Formula	System	Theory	Remark	Shortest bond from adsorbate N to surface Si [Å]	Largest change in N-N bond length on adsorption [Å]	Largest change in N-H bond length on adsorption [Å]
N2H4 on clean NiSi(010) (Pnma setting, b the shortest axis)	molecularly adsorbed at 0.89 per nm²	r2SCAN+rVV10	the thin slab distorts; the surface is metastable, as it has a lower form; at best metastable, as a reacted form is lower in r2SCAN+rVV10	1.94	0.021	0.015